First-principles data

* tetragonal Sc$_3$CoAg$_2$ (P4/mmm), +2.25% (001) biaxial strain, out-of-plane dimension fixed: PBEsol mean in-plane stress σ$_∥$ (positive = tensile) 4.290 GPa
* triclinic C$_7$H$_7$ClN$_2$O (P$\bar{1}$): vdW-DF3-opt2 mean atomic volume 10 Å3/atom
* hexagonal lead telluride (PbTe) (P6$_3$/mmc), uniaxial [0001] strain of -2%: PBEsol0 (remark: doubtful) calculated band gap E$_g$ 0.7 eV; vs experiment: unstrained PbTe (phase not stated): band gap = 0.3 eV (thermal gap from high-temperature conductivity, approximate, intrinsic conductivity slope)
* C10H5ClF2As2OS (P-1): rVV10 (remark: without LO-TO splitting) highest Γ-point phonon frequency 3135 cm-1
* hexagonal H$_4$MnNBr$_3$ (P6$_3$): PET-OMat-S (machine-learned potential) (remark: not the ground state) lowest optical phonon frequency at Γ (imaginary shown as negative) 49.23 cm-1
* rhombohedral Pb$_3$SnHgSe$_5$ (R3m): OFR2 directionally averaged hole effective mass (harmonic mean) 0.345 m0
* rhombohedral WRuNiSi$_3$ (R3m): RPA@r2SCAN formation energy from the elements -0.1 eV per atom
* orthorhombic Os$_4$O$_5$ (Cmcm): PET-OMat-S (machine-learned potential) mean atomic volume 13 Å3/atom
* Ti12Cu3Ni (I4/mmm): r2SCAN+rVV10 density of electronic states g(E) within roughly 0.4 eV on either side of the Fermi level 1.010 states/eV per atom
* monoclinic CaSnCl$_4$ (C2/m): rev-vdW-DF2 mean distance d$_{avg}$ of the 3 nearest atoms from the Cl site 2.807 Å
* orthorhombic CoAl$_2$TeO$_8$ (Cmmm): SevenNet-l3i5 (machine-learned potential) lowest optical phonon frequency at Γ (imaginary shown as negative) 141.2 cm-1
* orthorhombic TaWRhNi$_5$ (Amm2): MACE-MPA-0 (machine-learned potential) K$_0$ 227 GPa